Relaxed structures from a DFT study of interstitial Ni at the perfect screw dislocation in GaP (F-43m)

They can include metastable forms and reference structures, such as a clean host or a free molecule. Learned potentials proposed many of the starting structures, and made any amorphous part.

The defect in the dipole's cell (Ga288NiP288, charge -1, net moment 1 μB), relaxed in r2SCAN:
577
Lattice="20.4179 -18.8984 1.9269 19.8643 18.8984 -1.9277 0 0 15.4207" pbc="T T T"
Ga 28.942 9.834 -0.939
P 13.308 8.988 -0.725
P 26.704 9.09 -0.732
Ga 13.306 6.629 -0.647
Ga 15.532 9.79 -0.576
P 15.53 12.149 -0.55
Ga 24.45 13.037 -0.578
P 17.797 5.885 -0.479
P 24.483 5.937 -0.534
Ga 20.019 6.694 -0.462
P 20.009 9.055 -0.509
Ga 22.233 9.863 -0.547
P 22.225 12.226 -0.492
Ga 17.749 12.957 -0.461
Ga 17.827 3.527 -0.333
P 17.727 15.316 -0.326
Ga 19.938 16.136 -0.293
P 13.64 -0.488 0.049
P 26.7 -0.377 0.043
Ga 15.791 0.362 -0.036
Ga 22.32 0.413 -0.031
Ga 39.143 0.382 0.017
P 19.868 18.491 -0.037
Ga 5.563 0.46 0.097
P 24.697 -3.523 0.393
Ga 13.576 -2.845 0.371
P 5.474 2.806 0.37
Ga 34.573 3.468 0.413
Ga 26.921 -2.701 0.48
Ga 28.835 0.476 0.504
P 32.356 2.646 0.59
Ga 7.699 3.555 0.61
Ga 11.347 -6.055 0.743
P 11.393 -3.736 0.664
P 7.701 5.924 0.714
P 29.224 -6.678 0.818
Ga 30.072 6.681 0.864
P 30.079 9.048 0.942
Ga 9.934 6.669 1.031
P 9.94 9.033 0.951
P 9.087 -6.702 1.071
Ga 31.444 -5.892 1.143
P 31.42 -3.51 1.209
P 27.817 6.009 1.172
Ga 12.181 9.781 1.16
Ga 25.587 9.888 1.231
P 12.241 2.676 1.299
Ga 27.827 3.674 1.252
P 14.442 5.85 1.322
P 25.588 12.255 1.303
Ga 6.769 -2.662 1.449
Ga 16.667 6.653 1.426
Ga 23.364 6.726 1.398
P 16.659 9.014 1.367
P 23.358 9.089 1.366
Ga 18.883 9.821 1.418
Ga 14.405 12.933 1.364
P 4.556 -3.497 1.514
Ga 33.654 -2.802 1.511
P 10.307 -0.553 1.507
P 25.622 2.791 1.547
Ga 14.458 3.49 1.474
P 21.14 5.918 1.475
P 18.874 12.181 1.459
Ga 21.093 12.993 1.458
P 18.947 2.739 1.632
Ga 21.162 3.556 1.618
P 21.063 15.351 1.605
P 33.52 -0.449 1.826
Ga 2.194 0.421 1.922
Ga 12.446 0.352 1.851
Ga 19.016 0.385 1.913
Ga 25.563 0.416 1.892
Ga 35.76 0.355 1.922
P 16.814 -0.438 1.958
P 23.382 -0.384 1.952
P 6.691 -0.324 2.002
P 19.221 -16.159 2.199
Ga 21.434 -15.34 2.216
P 21.33 -3.552 2.214
Ga 16.884 -2.795 2.196
P 14.671 -3.607 2.319
Ga 23.544 -2.732 2.256
P 35.727 2.705 2.289
Ga 4.359 3.585 2.31
P 21.413 -12.98 2.351
Ga 16.93 -12.253 2.395
Ga 23.635 -12.174 2.425
P 16.928 -9.888 2.447
Ga 19.152 -9.081 2.4
P 19.143 -6.72 2.354
Ga 14.68 -5.967 2.446
Ga 21.365 -5.91 2.36
P 14.705 -13.058 2.49
P 23.635 -9.811 2.455
P 25.864 -6.641 2.516
P 28.121 -3.477 2.534
Ga 10.198 -2.801 2.502
Ga 25.861 -9.002 2.585
P 8.826 2.883 2.624
Ga 31.211 3.51 2.634
Ga 12.454 -9.112 2.652
P 12.458 -6.755 2.668
Ga 28.105 -5.854 2.687
P 31.215 5.88 2.73
Ga 8.747 0.563 2.898
Ga 28.948 9.858 2.918
Ga 28.816 0.613 3
P 11.081 5.865 3.024
P 32.603 -6.763 3.062
Ga 7.963 -5.861 3.058
Ga 11.08 3.495 3.123
Ga 26.696 6.764 3.136
P 13.308 8.997 3.129
P 26.704 9.12 3.136
P 7.988 -3.484 3.219
Ga 30.344 -2.79 3.202
P 28.951 2.938 3.164
Ga 13.313 6.637 3.209
P 24.478 5.954 3.323
P 20.006 9.049 3.348
Ga 15.534 9.793 3.278
Ga 22.231 9.857 3.31
P 15.531 12.153 3.302
Ga 24.447 13.029 3.272
P 34.816 -3.607 3.411
P 17.791 5.875 3.379
Ga 20.015 6.687 3.395
P 22.223 12.219 3.363
Ga 17.751 12.96 3.393
Ga 37.026 -2.793 3.543
Ga 3.409 -2.723 3.498
P 15.593 2.7 3.465
Ga 17.817 3.513 3.529
Ga 24.494 3.591 3.453
P 17.73 15.32 3.528
P 22.279 2.778 3.567
Ga 19.939 16.141 3.565
P 3.271 -0.377 3.826
P 36.963 -0.436 3.786
P 26.781 -0.32 3.828
Ga 15.636 0.355 3.833
Ga 22.307 0.422 3.845
Ga 39.167 0.384 3.841
P 19.864 18.496 3.824
P 13.388 -0.459 3.927
P 20.125 -0.411 3.864
Ga 5.45 0.427 3.914
Ga 32.579 0.352 3.892
P 22.562 -16.124 4.12
P 18.004 -3.585 4.138
Ga 20.215 -2.766 4.113
Ga 18.083 -15.384 4.157
P 24.692 -3.502 4.242
Ga 13.528 -2.809 4.228
P 30.438 -0.549 4.243
P 5.487 2.797 4.226
P 18.063 -13.021 4.301
Ga 20.285 -12.209 4.287
P 20.279 -9.847 4.329
P 22.497 -6.676 4.312
Ga 18.027 -5.943 4.276
Ga 26.909 -2.665 4.316
Ga 34.594 3.492 4.278
P 24.758 -12.955 4.358
Ga 15.811 -9.11 4.391
Ga 22.506 -9.039 4.367
P 15.808 -6.75 4.359
Ga 24.725 -5.865 4.401
P 32.379 2.68 4.449
Ga 13.586 -12.267 4.461
Ga 26.983 -12.168 4.53
P 13.588 -9.908 4.532
P 26.984 -9.812 4.535
P 11.28 -3.507 4.501
Ga 7.69 3.671 4.505
Ga 11.3 -5.903 4.593
P 7.684 5.999 4.582
P 29.231 -6.704 4.668
Ga 30.069 6.684 4.718
Ga 29.223 -9.063 4.752
P 9.943 9.039 4.806
P 30.078 9.05 4.793
P 9.08 -6.671 4.933
Ga 9.937 6.68 4.884
Ga 31.493 -6.051 4.982
P 31.538 -3.73 5.037
P 27.82 5.989 5.033
Ga 12.188 9.764 5.035
Ga 27.809 3.637 5.124
Ga 25.574 9.902 5.092
P 12.227 2.63 5.185
P 14.434 5.837 5.182
P 16.656 9.012 5.223
P 23.354 9.087 5.226
P 25.572 12.258 5.166
Ga 14.414 12.921 5.228
Ga 6.786 -2.697 5.278
Ga 14.45 3.469 5.341
P 21.139 5.918 5.335
Ga 16.661 6.648 5.282
Ga 23.361 6.724 5.261
Ga 18.882 9.822 5.274
P 18.874 12.185 5.315
Ga 21.097 12.998 5.313
P 4.561 -3.51 5.363
Ga 33.721 -2.844 5.358
P 25.605 2.815 5.393
Ga 8.717 0.522 5.516
P 18.954 2.74 5.491
Ga 21.17 3.557 5.481
P 21.071 15.359 5.459
P 33.772 -0.489 5.694
Ga 25.629 0.459 5.691
P 6.578 -0.372 5.792
P 16.828 -0.44 5.764
P 23.434 -0.369 5.79
Ga 2.2 0.421 5.804
Ga 19.028 0.385 5.755
Ga 35.927 0.357 5.777
Ga 12.355 0.319 5.921
P 19.224 -16.16 6.049
Ga 16.882 -2.795 6.041
Ga 21.437 -15.345 6.066
P 14.669 -3.611 6.145
P 21.34 -3.543 6.075
Ga 23.554 -2.719 6.115
P 35.756 2.7 6.138
Ga 4.357 3.584 6.149
P 21.415 -12.984 6.204
P 19.148 -6.713 6.214
Ga 21.371 -5.903 6.218
Ga 16.938 -12.243 6.253
Ga 23.637 -12.177 6.28
P 16.933 -9.88 6.307
P 23.63 -9.818 6.309
Ga 19.157 -9.074 6.258
Ga 14.682 -5.97 6.288
P 14.714 -13.042 6.355
Ga 25.859 -9.027 6.434
P 25.853 -6.666 6.364
P 28.086 -3.528 6.35
P 8.821 2.761 6.415
Ga 12.453 -9.11 6.476
P 12.453 -6.749 6.465
Ga 28.088 -5.89 6.529
P 30.43 -0.574 6.532
Ga 31.186 3.502 6.491
Ga 10.197 -2.892 6.57
P 31.205 5.875 6.582
Ga 30.341 -2.912 6.846
Ga 28.944 9.847 6.775
P 32.617 -6.791 6.948
Ga 7.944 -5.87 6.927
P 10.291 -0.568 6.913
P 11.066 5.864 6.876
P 28.938 2.835 6.988
Ga 11.04 3.499 6.954
Ga 26.692 6.779 6.978
P 13.308 8.983 6.996
P 26.699 9.126 6.987
P 7.948 -3.508 7.106
Ga 13.306 6.626 7.069
Ga 15.533 9.786 7.137
Ga 24.449 13.038 7.138
P 17.797 5.888 7.236
P 24.484 5.948 7.184
P 20.008 9.057 7.205
Ga 22.233 9.866 7.168
P 15.531 12.145 7.166
P 22.224 12.229 7.222
P 34.83 -3.621 7.287
P 15.618 2.708 7.326
Ga 24.514 3.583 7.336
Ga 20.02 6.696 7.253
Ga 17.75 12.956 7.252
Ga 37.036 -2.801 7.405
Ga 3.421 -2.715 7.351
P 22.295 2.775 7.432
Ga 17.829 3.53 7.384
P 17.731 15.315 7.392
Ga 19.94 16.136 7.422
Ga 32.497 0.304 7.557
P 3.347 -0.366 7.693
P 20.149 -0.399 7.729
P 26.661 -0.401 7.663
P 36.999 -0.447 7.678
Ga 15.793 0.366 7.683
Ga 22.37 0.419 7.715
Ga 39.18 0.385 7.715
Ga 28.754 0.583 7.704
P 19.869 18.491 7.68
P 13.642 -0.484 7.764
Ga 5.563 0.46 7.808
P 22.559 -16.121 7.978
Ga 18.1 -15.375 8.013
P 18.001 -3.572 7.993
Ga 20.219 -2.756 7.973
Ga 20.292 -12.208 8.14
Ga 18.024 -5.934 8.132
P 24.694 -3.522 8.094
Ga 13.578 -2.84 8.084
P 5.474 2.806 8.082
Ga 34.583 3.462 8.118
P 18.072 -13.016 8.155
P 24.759 -12.954 8.216
P 20.283 -9.848 8.183
Ga 15.805 -9.102 8.248
Ga 22.507 -9.042 8.223
P 15.8 -6.738 8.216
P 22.497 -6.683 8.167
Ga 26.921 -2.725 8.179
Ga 13.576 -12.252 8.319
Ga 24.723 -5.88 8.254
P 32.359 2.63 8.272
Ga 7.699 3.556 8.321
Ga 26.979 -12.151 8.414
P 13.573 -9.882 8.387
P 26.983 -9.799 8.402
P 11.395 -3.731 8.376
P 7.7 5.925 8.424
P 29.225 -6.694 8.519
Ga 11.35 -6.049 8.455
Ga 29.226 -9.056 8.61
Ga 30.087 6.695 8.576
Ga 9.932 6.672 8.742
P 9.938 9.036 8.662
P 30.086 9.059 8.652
P 9.089 -6.691 8.784
Ga 31.469 -5.973 8.813
P 31.483 -3.622 8.827
Ga 27.855 3.713 8.949
P 27.828 6.037 8.87
Ga 12.177 9.79 8.879
P 12.239 2.679 9.011
P 14.439 5.857 9.041
Ga 25.587 9.891 8.958
P 25.589 12.257 9.022
Ga 16.665 6.657 9.139
Ga 23.366 6.729 9.116
P 16.656 9.018 9.084
P 23.359 9.092 9.081
Ga 18.88 9.825 9.132
Ga 14.397 12.935 9.077
P 4.554 -3.496 9.229
Ga 33.689 -2.813 9.197
Ga 6.767 -2.661 9.162
P 10.303 -0.551 9.217
Ga 14.455 3.495 9.188
P 21.143 5.919 9.19
P 18.869 12.185 9.176
Ga 21.089 12.995 9.173
P 18.954 2.741 9.346
P 25.669 2.803 9.257
Ga 21.171 3.557 9.336
P 21.058 15.353 9.323
P 33.62 -0.464 9.497
Ga 35.827 0.348 9.601
Ga 2.195 0.42 9.636
Ga 12.442 0.355 9.563
Ga 19.034 0.387 9.632
Ga 25.742 0.434 9.649
P 16.827 -0.434 9.673
P 23.511 -0.365 9.689
P 6.687 -0.323 9.716
P 19.228 -16.158 9.909
Ga 21.439 -15.338 9.926
P 21.357 -3.539 9.928
Ga 16.89 -2.791 9.909
P 14.676 -3.603 10.03
Ga 23.582 -2.722 9.983
P 35.731 2.697 9.995
Ga 4.359 3.586 10.021
P 21.414 -12.979 10.062
Ga 16.934 -12.252 10.104
Ga 23.636 -12.175 10.135
Ga 19.157 -9.077 10.11
P 19.152 -6.713 10.065
Ga 21.376 -5.9 10.073
Ga 29.119 0.693 10.126
P 14.708 -13.061 10.197
P 16.932 -9.886 10.157
P 23.633 -9.814 10.165
P 25.859 -6.65 10.223
Ga 14.685 -5.962 10.157
P 28.108 -3.502 10.218
Ga 10.197 -2.799 10.213
Ga 25.858 -9.007 10.294
P 8.825 2.886 10.335
Ga 31.252 3.52 10.338
Ga 12.461 -9.104 10.364
P 12.463 -6.748 10.379
Ga 28.096 -5.866 10.386
P 31.235 5.887 10.433
Ga 8.744 0.565 10.609
Ga 28.95 9.853 10.632
Ga 30.369 -2.869 10.722
P 11.079 5.871 10.736
P 32.592 -6.755 10.786
Ga 7.963 -5.859 10.772
P 29.01 2.922 10.806
Ga 11.078 3.5 10.835
P 7.987 -3.482 10.931
Ga 13.307 6.652 10.926
Ga 26.715 6.732 10.863
P 13.298 9.017 10.853
P 26.712 9.098 10.854
P 24.488 5.945 11.035
Ga 15.528 9.802 10.992
Ga 22.23 9.858 11.023
P 15.518 12.162 11.02
Ga 24.446 13.03 10.987
P 34.803 -3.607 11.129
P 17.79 5.876 11.089
Ga 20.014 6.688 11.106
P 20.005 9.05 11.059
P 22.222 12.22 11.075
Ga 17.74 12.965 11.108
Ga 3.405 -2.723 11.214
P 30.583 -0.636 11.209
P 15.592 2.701 11.173
Ga 17.815 3.515 11.237
Ga 24.52 3.581 11.167
P 17.712 15.325 11.248
Ga 37.014 -2.793 11.257
P 22.3 2.773 11.278
Ga 19.925 16.142 11.281
P 3.266 -0.377 11.544
P 36.955 -0.437 11.51
Ga 15.632 0.355 11.539
P 19.846 18.496 11.548
P 13.384 -0.459 11.635
P 20.165 -0.407 11.573
Ga 32.617 0.331 11.559
Ga 5.446 0.428 11.629
Ga 22.365 0.416 11.559
Ga 39.158 0.382 11.561
P 27.007 -0.319 11.655
P 22.563 -16.124 11.832
P 18.015 -3.581 11.847
Ga 20.23 -2.762 11.824
Ga 18.083 -15.383 11.866
Ga 13.526 -2.809 11.937
P 5.486 2.799 11.938
P 18.064 -13.02 12.011
Ga 20.286 -12.208 11.997
P 20.282 -9.845 12.04
P 22.505 -6.674 12.023
Ga 18.034 -5.939 11.986
P 24.734 -3.499 11.956
Ga 34.581 3.478 11.992
P 24.758 -12.954 12.069
Ga 15.817 -9.106 12.102
Ga 22.508 -9.036 12.078
P 15.814 -6.746 12.069
Ga 24.734 -5.86 12.112
Ga 26.974 -2.664 12.058
Ga 13.599 -12.259 12.171
Ga 26.983 -12.165 12.24
P 13.596 -9.903 12.242
P 26.984 -9.808 12.245
P 11.279 -3.509 12.211
P 32.373 2.655 12.163
Ga 7.689 3.674 12.217
Ga 11.3 -5.904 12.304
P 7.684 6.004 12.293
P 29.224 -6.69 12.379
Ga 30.071 6.66 12.428
Ga 29.221 -9.048 12.462
P 30.076 9.031 12.502
P 9.939 9.053 12.518
P 9.08 -6.675 12.645
Ni 29.045 -0.093 12.634
Ga 9.937 6.69 12.595
Ga 31.474 -5.985 12.697
P 31.475 -3.659 12.726
P 27.845 5.888 12.74
Ga 12.173 9.809 12.754
Ga 25.579 9.888 12.804
P 12.226 2.63 12.894
Ga 27.859 3.492 12.871
P 14.433 5.838 12.89
P 16.655 9.014 12.932
P 23.356 9.082 12.934
P 25.574 12.247 12.876
Ga 14.396 12.941 12.945
Ga 6.785 -2.697 12.99
Ga 14.447 3.469 13.049
P 21.14 5.916 13.041
Ga 16.66 6.65 12.991
Ga 23.363 6.718 12.968
Ga 18.88 9.823 12.984
P 18.872 12.186 13.024
Ga 21.095 12.998 13.023
P 4.561 -3.511 13.076
Ga 33.671 -2.83 13.061
P 25.616 2.784 13.107
Ga 8.717 0.523 13.227
P 18.952 2.738 13.193
Ga 21.17 3.555 13.181
P 21.069 15.359 13.168
P 33.71 -0.486 13.436
Ga 19.023 0.382 13.445
Ga 25.693 0.431 13.435
P 6.578 -0.372 13.503
P 16.824 -0.444 13.463
P 23.474 -0.377 13.518
Ga 35.875 0.343 13.498
Ga 2.187 0.421 13.521
Ga 12.352 0.318 13.63
Ga 16.88 -2.798 13.746
P 19.219 -16.161 13.761
Ga 21.432 -15.345 13.777
P 21.351 -3.545 13.785
Ga 23.573 -2.728 13.823
P 21.414 -12.984 13.915
P 19.15 -6.714 13.925
Ga 21.374 -5.904 13.929
P 14.667 -3.614 13.853
P 35.744 2.694 13.854
Ga 4.355 3.585 13.861
Ga 16.936 -12.247 13.965
Ga 23.636 -12.176 13.991
P 16.933 -9.883 14.018
P 23.631 -9.817 14.02
Ga 19.157 -9.076 13.969
Ga 14.679 -5.974 13.997
P 14.713 -13.051 14.065
Ga 25.86 -9.023 14.145
P 25.856 -6.664 14.078
P 28.096 -3.523 14.087
P 8.821 2.762 14.125
Ga 12.45 -9.119 14.186
P 12.451 -6.756 14.175
Ga 28.089 -5.875 14.248
Ga 31.155 3.473 14.231
Ga 10.196 -2.894 14.28
P 31.197 5.854 14.296
P 30.305 -0.467 14.459
Ga 7.943 -5.875 14.638
Ga 30.324 -2.782 14.572
P 10.29 -0.57 14.623
P 11.066 5.866 14.584
P 32.584 -6.73 14.679
Ga 11.04 3.5 14.663
Ga 26.707 6.731 14.674
P 7.948 -3.512 14.816
P 28.947 2.708 14.799
P 34.789 -3.602 15.003
P 15.617 2.704 15.031
Ga 24.505 3.573 15.036
Ga 37.002 -2.795 15.124
Ga 3.418 -2.714 15.06
P 22.282 2.771 15.131
Ga 32.38 0.317 15.294
P 3.347 -0.365 15.402
P 20.113 -0.407 15.421
P 36.948 -0.442 15.412
P 22.556 -16.121 15.69
Ga 18.088 -15.381 15.725
P 17.993 -3.579 15.7
Ga 20.209 -2.762 15.673
Ga 18.019 -5.94 15.84
P 18.068 -13.02 15.867
P 24.76 -12.952 15.927
Ga 20.288 -12.211 15.851
P 20.282 -9.85 15.895
Ga 22.506 -9.043 15.933
P 15.795 -6.745 15.926
P 22.497 -6.684 15.879
Ga 13.567 -12.266 16.029
Ga 15.799 -9.109 15.958
Ga 24.724 -5.878 15.966
Ga 26.98 -12.146 16.125
P 13.567 -9.892 16.098
P 26.985 -9.792 16.115
Ga 29.228 -9.043 16.325
